Computed values

Compound  Symmetry  Theory  Result
CaTi(PO4)2  P-3m1  r²SCAN shifted to the HSE06 gap  absorption threshold for vertical transitions at α = 1 μm⁻¹ 3.92 eV; theoretical absorption threshold measured from the band-gap energy 0.18 eV; absorption threshold for vertical transitions at α = 10 μm⁻¹ 4.24 eV; optical absorption coefficient for vertical transitions at a wavelength of 589 nm 0.00 per μm; ideal solar cell efficiency η (thickness L = 0.5 μm, direct absorption) 0.1 %
LiFe2Br8  P-1  r²SCAN+U+rVV10  avg. Bader charge (Li) 0.91 e; avg. Bader charge (Fe) 1.40 e; avg. Bader charge (Br) -0.46 e
Ti2N  P-3m1  r2SCAN meta-GGA  logarithmic volume derivative of the magnetic moment -0.13; bulk modulus 184 GPa
K2LiIrF6  Fm-3m  r2SCAN meta-GGA  volume per atom 13.1 Å3/atom
Y5Zn2In  I4/mcm  r2SCAN meta-GGA  density of electronic states at ε_F 0.91 per eV per atom
SrCrTi(PO4)3  R3c  r²SCAN+U  C11 202 GPa; C12 90.8 GPa; C13 101 GPa; C33 230 GPa; C44 67.2 GPa; C14 -16.4 GPa
La3PuO4Cl4  Pmm2  r2SCAN meta-GGA  mass per unit volume 6.20 g/cm^3
YSc2Ag4Si4  Immm  r2SCAN meta-GGA  modulus of rigidity (G) 62.9 GPa; modulus of elasticity in tension 158 GPa; Poisson ratio 0.26; mass per unit volume 6.06 g/cm^3; bulk modulus 109 GPa; universal elastic anisotropy index 0.14